Calculated properties

BaSO4 (Pnma); HSE06; calculated E_gap 8.1 eV
B3 BeS; r2SCAN; a-axis lattice thermal conductivity at 300 K (r2SCAN, phonon BTE) 149.93 W m-1 K-1; component of the lattice thermal conductivity tensor along b at 300 K (DFT-r2SCAN, BTE) 149.93 W m-1 K-1; κph ∥ c (300 K, BTE, r2SCAN) 149.93 W m-1 K-1; phonon mean free path at 50% cumulative lattice thermal conductivity at 300 K (BTE, r2SCAN) 153.5 nm; isotopically pure average lattice thermal conductivity at 300 K (r2SCAN, BTE) 162.57 W m-1 K-1; four-phonon contribution to the total scattering rate of heat-carrying phonons at 300 K (BTE, r2SCAN) 5.1 %
Cd3In2Se6(02-21) surface (R3); r2SCAN+rVV10; γ_surf 0.5 J/m2
Ag2HgSiTe4 (I-42m); HSEsol; average volume per atom 30 Å^3/atom
ZrNi3Zn9 (C2/m); r2SCAN; magnetization M 0.0 μB/atom
Mg2CdZnS4 (I-42m); HSE06; calculated E_gap 3.5 eV
BiTa3O9 (P21/m), (10-2) surface; r2SCAN; γ_surf 0.7 J/m2
Ce3SbTe2 (P-3m1); r2SCAN+rVV10; enthalpy of formation -1.6 eV/atom
HgZn2Se3 (Imm2), temperature: 600, bands: hse06, carriers: electrons, doping: 19; r2SCAN's bands fitted to HSE06's (with spin-orbit coupling); HSE06+SOC band gap of the bands used 1.27 eV
Sc3SbTe3 (Pm-3m), (100) surface; r2SCAN+rVV10; γ_surf 0.6 J/m2
BaBi2O6 (P-31m); r2SCAN; total (electronic + ionic) dielectric constant 11
AgPd3S4 (Pm-3n); r2SCAN+rVV10; average volume per atom 18 Å^3/atom
Fe9ZnGe2 (P4/mmm); Meep, on r2SCAN; wire-grid extinction ratio (ER) at λ = 365 nm 24.8 dB; wire-grid polarizer transmittance at 365 nm 66 %
TaMo8 (I4/mmm); r2SCAN; average volume per atom 16 Å^3/atom
Fe5Al2B (I4/mcm), (001) surface; r2SCAN; work function Φ 4.4 eV
MoRu8 (I4/mmm); r2SCAN; enthalpy of formation 0.1 eV/atom
Al4V2O9 (P-3c1); Meep, on r2SCAN+U with the gap of HSE06; wire-grid extinction ratio (ER) at λ = 193 nm 6.3 dB; wire-grid polarizer transmittance at 193 nm 67 %
Li2MgCdP2 (I-42d); Slack's formula on r2SCAN's elastic constants; Slack-model lattice thermal conductivity κL at 300 K 11.23 W m-1 K-1
Rb2K12Se7 (R-3); r2SCAN; magnetization M 0.0 μB/atom
Sc3S (Cmcm); r2SCAN; enthalpy of formation -1.0 eV/atom
Mo2RuB2 (Pnnm); r2SCAN; bulk modulus B0 318 GPa
CaGa2O4 (P2_1/m); r2SCAN; magnetization M 0.0 μB/atom
Pd5Ga2Ge (Pbam); r2SCAN; average volume per atom 15 Å^3/atom
ScGeTe4 (P-1); HSE06+D3; enthalpy of formation -0.6 eV/atom